Calculated properties

Compound & Case & Method & Remark & Result \\
\hline
low-density amorphous InGaZnO$_{4}$ (5.53 g/cm³) & O atom (bonded to 2 In, 1 Ga and 1 Zn; 3.49 Å from the defect) at interstitial H (charge +1; as a hydroxyl; nearest metals In at 2.5 Å, Zn at 2.6 Å, Zn at 2.8 Å, Ga at 2.9 Å and Zn at 3.2 Å) & r2SCAN meta-GGA & such values missed their lab check; a learned potential made the glass & ¹⁷O quadrupole coupling constant (C_Q) -2.24 MHz; quadrupole asymmetry parameter η 0.69 \\
elementary step MoCl$_{4}$* + B* → MoCl$_{3}$* + BCl* on Mo(110) & - & r2SCAN+rVV10//rev-vdW-DF2 & this method puts whole depositions too far uphill & ΔE of reaction with adsorbates at infinite separation 1.12 eV \\
cyclo[C(C(C)(CH$_{2}$))CCC(CH$_{2}$)CHCH] adsorbate on the (10-15) surface of ruthenium & - & RPBE//rev-vdW-DF2 & the same calculation in rev-vdW-DF2 missed its lab check & formation energy (reference species: CH$_{4}$(g), H$_{2}$(g)) 11.95 eV \\
hafnon (hafnium silicate) & nitrogen on the oxygen site (N$_{O}$), charge +2, spin 1/2, about C1 symmetry, nucleus: N with 1 O at 1.41 Å, 1 Si at 1.84 Å and 1 Hf at 2.19 Å, part of the defect and with the most spin & HSE06 hybrid DFT & a lower, rearranged state exists & ¹⁴N Fermi contact hyperfine constant 38.9 MHz; dipolar hyperfine coupling T of ¹⁴N (A∥ = A$_{iso}$ + 2T) 42.5 MHz; ¹⁴N NQCC -6.60 MHz; η 0.63; net spin within the atom's Voronoi cell 0.803 electrons; spin-up minus spin-down s occupation in the atom's PAW sphere 0.024 electrons \\
the gas-phase reaction Hf(NMe2)3(OiPr) → Hf(NMe2)3(OH) + propene & - & CCSD(T)//PBE0-D3(BJ) & not checked against measurements & one-step enthalpic barrier at 298 K 275.2 kJ/mol \\
glassy In$_{2}$O$_{3}$ & O atom (neighbours In at 2.09 Å (which has 5 O), In at 2.09 Å (6 O), In at 2.11 Å (5 O)), quenched, defect-free, sample ID 1, 1 eV broadening applied, energy calibrant: measured ZnO peak & r2SCAN with a full core hole & not checked against measurements; a learned potential made the glass & σ$_{peak}$ (O K-edge absorption, 1st of 2 peaks) 0.87 Mb; oxygen K-edge photoabsorption cross section at peak 2 of 2 0.86 Mb \\
gas-phase DI channel e⁻ + FSO$_{3}$H → 2e⁻ + SO$_{2}$(OH)⁺ + F & parent molecule: fluorosulfonic acid & PBE0-D3(BJ)//ωB97X-D3(BJ) & not checked against measurements & thermodynamic threshold energy at 0 K 14.05 eV \\
perovskite compound BaTiO$_{3}$ & biaxially strained (001) film, ε = -3%, space group P4mm & DFT (PBEsol) & not checked against measurements & lowest Γ-point optical phonon frequency (20-atom cell, no LO-TO splitting) 100 cm⁻¹; highest optic-mode wavenumber at the Brillouin-zone centre (cell of 20 atoms, LO–TO splitting omitted) 799 cm⁻¹ \\
N substituting for O in an orthorhombic Hf$_{0.5}$Zr$_{0.5}$O$_{2}$ capacitor with W(001) electrodes & 7.5×10¹³ defects/cm² in orthorhombic Hf$_{0.5}$Zr$_{0.5}$O$_{2}$, on sites bonded to 1 Hf and 2 Zr, 9.0 Å from the electrode's outermost atomic layer at interface 2 & LAK & one site in one model & charge state at the electrode Fermi level -1 e; Bader charge transfer from defect to electrode, in electrons gained by the electrode -0.22; net atomic charge of N from Bader analysis -1.70 e \\
zinc-blende indium arsenide & nitrogen on the arsenic site (N$_{As}$), neutral defects at 1e20 cm⁻³ & r2SCAN + T-matrix and Boltzmann transport & this method missed its lab check; the host's gap nearly or wholly closes in this functional & lattice thermal conductivity κ$_{L}$ at 200 K 27.1 W/(m·K); lattice thermal conductivity κ$_{L}$ at 400 K 13.6 W/(m·K); lattice thermal conductivity κ$_{L}$ at 600 K 8.65 W/(m·K) \\
c-silicon & gallium–vacancy complex (Ga$_{Si}$–v$_{Si}$), charge -1, spin 1, about C3v symmetry, nucleus: Si with 4 Si at 2.35 to 2.37 Å, 2.37 Å from the atom with the most spin, mean of 6 alike & r2SCAN on HSE06 geometries & - & net spin within the atom's Voronoi cell 0.041 electrons \\
gas-phase reaction BMe3 + H2O → BMe2(OH) + CH4 & - & PBE0-D3(BJ) & not checked against measurements; the barrier from the reactants' complex may be much higher & ΔH‡ (298 K), one step, relative to separated reactants 76.0 kJ/mol; entropic term ΔS‡ of the one-step barrier at 298 K and 1 bar, measured from separated reactants -163 J/(mol K) \\
the gas-phase ion-pair formation e⁻ + SiH2(NEt2)2 → SiH(NEt2)2⁺ + H⁻ + e⁻ & - & r2SCAN-D4//ωB97X-D3(BJ) & not checked against measurements & thermodynamic threshold energy at 0 K 8.32 eV \\
reaction Al(iPr-amd)Cl* → AlCl* + iPr-amd* on Al-terminated θ-CuAl2(001) & iPr-amd: N,N'-diisopropylacetamidinate & optB88-vdW//rev-vdW-DF2 & this method puts whole depositions too far uphill & ΔE of reaction with adsorbates at infinite separation 0.41 eV \\
gaseous Ir(OAc)2 & name: bis(acetato)iridium & B2GP-PLYP-D3(BJ)//ωB97X-D3(BJ) & not checked against measurements & first adiabatic ionization energy 8.00 eV; EA_v 1.18 eV; AEA 1.29 eV; vertical electron detachment energy of the anion 1.47 eV \\
clean (110) facet of W & reaction [C2H3O2]* + Mo(MeCp)(CO)2(NO) → [C2H3O2]Mo(MeCp)(CO)(NO)* + CO (Mo(MeCp)(CO)2(NO) = dicarbonyl(methylcyclopentadienyl)(nitrosyl)molybdenum) at a full inhibitor layer of acetic acid (bound by AcOH → C2H3O2* + ½ H2; 7.4 per nm²), less one molecule per cell,, 1.48 nm² surface unit cell, gas-phase pressure of 10 Pa & transition-state theory on rev-vdW-DF2//r2SCAN+rVV10 & not checked against measurements; an unconfirmed saddle; with estimated vibrations & lg(k/s⁻¹) for the reaction starting from the adsorbed state, 250 °C -12.3 \\